{"compound": "BaCa2O6Se", "space_group": "R-3", "method": "PBE0", "volume [Å³ per atom]": 14.1}
{"compound": "PtPd2Al intermetallic", "space_group": "P4/mmm", "method": "HSE", "volume [Å³ per atom]": 14.5}
{"compound": "As4BeCdSi2", "space_group": "I-4", "method": "PET-OMAD-S (machine-learned potential)", "volume [Å³ per atom]": 21.2}
{"compound": "potassium gold carbide (KAuC2)", "space_group": "P4_2/mmc", "system": "-1.2% biaxial strain in the (001) plane", "method": "r2SCAN+rVV10", "volume [Å³ per atom]": 23.2}
{"compound": "Ni4Au", "space_group": "R-3m", "system": "at 2 GPa", "method": "r²SCAN", "volume [Å³ per atom]": 12.1}
{"compound": "Cs2TiF4Cl2", "space_group": "C2/m", "system": "at 2 GPa", "method": "HISS", "volume [Å³ per atom]": 21.6}
{"compound": "Au2Pd2SnSb", "space_group": "R3m", "method": "DFT-LDA", "volume [Å³ per atom]": 20.0}
{"compound": "SrAgIn intermetallic", "space_group": "Imm2", "system": "-0.75% biaxial strain in the (001) plane", "method": "PET-OMAD-S (machine-learned potential)", "volume [Å³ per atom]": 26.4}